Calculated properties

Task: estimate the r2SCAN+rVV10 result for MoFeGe [F-43m].
Answer: net magnetization 0.00 μ_B/atom

Q: What does HSE06 give for TiVO3 [R-3] (temperature: 600)?
A: The four-phonon scattering rate normalized to the total rate for heat-carrying phonons at 600 K (BTE at the HSE06 level) is 7.1 % and the phonon mean free path at 50% cumulative lattice thermal conductivity at 600 K (BTE, HSE06) is 23.9 nm.

Q: What does r2SCAN+U give for MgVO3 [Cmcm]?
A: The calculated density is 2.95 g/cm3 and the energy relative to the most stable decomposition products is -1 meV per atom.

Task: estimate the r2SCAN result for LiZnGaAs2 [Fdd2].
Answer: calculated density 4.98 g/cm3, energy relative to the most stable decomposition products 50 meV per atom and cohesive energy 2.83 eV/atom

Q: What does r2SCAN give for TcGe [P2_13]?
A: The Fermi velocity (RMS average) is 2.50 10⁵ m/s, the plasma frequency along the a axis is 2.91 eV, the intraband plasma frequency for b-axis polarisation is 2.91 eV and the plasma frequency along the c axis is 2.91 eV.

Q: What does r2SCAN+U give for CaNi2PdO6 [Cmmm]?
A: The ΔE_f is -1.25 eV/atom.

Q: What does r2SCAN give for the (111) surface of CoNi [Pm-3m] (remark: perhaps lowered by a distortion)?
A: The E_surf is 2.41 J/m².

Task: estimate the r2SCAN result for Y2Zr2O7 [Fd-3m].
Answer: mean atomic volume 13.1 Å³/atom

Task: estimate the r2SCAN+rVV10 result for Ni2TeS3 [P4_332].
Answer: calculated density 5.18 g/cm3, energy relative to the most stable decomposition products 125 meV per atom, cohesive energy 3.88 eV/atom and electronic DOS g(E_F) 0.43 per eV per atom

Task: estimate the Boltzmann equation in PET-MAD, on a structure that the potential relaxed and DFT didn't result for ZrGeO4 [I4_1/amd] (temperature: 300).
Answer: average lattice thermal conductivity at 300 K from the Boltzmann transport equation with a machine-learned potential 16.11 W/(m K), lattice thermal conductivity along the most conductive direction at 300 K from the Boltzmann transport equation with a machine-learned potential 19.80 W/(m K), lowest directional lattice thermal conductivity at 300 K from the Boltzmann transport equation with a machine-learning interatomic potential 14.27 W/(m K), κ_L anisotropy (max/min) at 300 K from the phonon BTE with an ML potential 1.39, Tr(κ_L)/3 of the isotope-pure crystal at 300 K from the phonon Boltzmann equation with an ML interatomic potential 16.43 W/(m K) and MLIP-predicted mean relative line width of the phonon modes at 300 K from the Peierls-Boltzmann equation 1.18 %

Task: estimate the PBEsol result for Y4MgAg3 [Im-3m].
Answer: mean atomic volume 23.7 Å³/atom

Q: What does r2SCAN+rVV10 give for NaBC [P6_3/mmc]?
A: The net magnetization is 0.00 μ_B/atom.

Task: estimate the r2SCAN result for the (001) surface plane of ZrNi2BeBC [I4mm] (no spin).
Answer: E_surf 1.77 J/m²

Q: What does r2SCAN give for HgZnGa4O8 [F-43m]?
A: The mean atomic volume is 11.1 Å³/atom.

Task: estimate the r2SCAN result for HfSnS3 [P21/c].
Answer: ΔE_f -1.25 eV/atom

Task: estimate the r2SCANh result for BaCd(O2)2 [P2_1/c].
Answer: net magnetization 0.00 μ_B/atom

Q: What does HSE06, on the structure from r2SCAN+U give for Cr16O23 [C2]?
A: The high-frequency dielectric constant (HSE06) is 6.61.

Q: What does r2SCAN give for BaZnGa [P6/mmm]?
A: The ΔE_f is -0.38 eV/atom.

Task: estimate the r2SCAN result for the (20-21) surface plane of Li2IrSi3 [P6_3/mmc].
Answer: E_surf 1.23 J/m²

Task: estimate the r2SCAN+rVV10 result for Ca2AlGeO6 [Fm-3m].
Answer: calculated density 4.46 g/cm3, energy relative to the most stable decomposition products 108 meV per atom, cohesive energy 5.67 eV/atom and electronic DOS g(E_F) 0.38 per eV per atom

Task: estimate the r2SCAN result for the (20-1) surface plane of ZnAlP2N5 [Cm] (remark: may be polar).
Answer: E_surf 1.43 J/m²

Q: What does phonons alone in r2SCAN, at 300 K give for ScMg4Al3B16 [P6/mmm] (spin-orbit: if heavy)?
A: The intrinsic (phonon-limited) resistivity ρ_e-ph at T = 300 K (r²SCAN plus SOC correction, if any) is 7.01 micro-ohm cm and the r2SCAN electron mean free path at 300 K, including any spin-orbit correction is 29.2 nm.

Task: estimate the r2SCAN+rVV10 result for NiBi2 [Fm-3m].
Answer: compression modulus 83 GPa

Experimentally, Ag2ZnSnS4 (pirquitasite, I-4) has a density of 4.822 g/cm³ (calculated from X-ray cell, X-ray diffraction).
Q: What does r2SCAN give for Ag2ZnSnS4 [I-42m]?
A: The calculated density is 4.78 g/cm3, the energy relative to the most stable decomposition products is 20 meV per atom and the cohesive energy is 3.27 eV/atom.